DFT results

compound & symmetry & method & remark & energy of formation [eV per atom] \\
\hline
LaNiGa5 & P4/mmm, #123 & PBEsol & - & -0.47 \\
post-perovskite CaSnO3 & - & PBEsol+D3(BJ) & - & -2.47 \\
In4AlSb5 & Imm2 & PBEsol & - & -0.08 \\
MgCdZn2S4 & Cm & r²SCAN & - & -1.11 \\
TiNiP & P63/mmc, #194 & LDA & - & -1.03 \\
Pt2CuAl & Cmmm & r²SCAN & - & -0.71 \\
Na2BaPtO4 & I-4m2, #119 & MACE-MPA-0 (machine-learned potential) & - & -1.56 \\
CdHgZn4Se2Te4 & P2, #3 & r²SCAN & - & -0.42 \\
Mo2Sn3Pb & Fmm2, #42 & PBEsol & - & 0.06 \\
AgCu2InSe4 & I-42m, #121 & PBEsol & - & -0.22 \\
BaSb2B2O7 & R32, #155 & r2SCAN+D3(BJ)-ATM & doubtful: it includes the strain energy of another functional's geometry & -2.30 \\
SmAg2In & I4/mmm, #139 & SevenNet-l3i5 (machine-learned potential) & - & -0.38 \\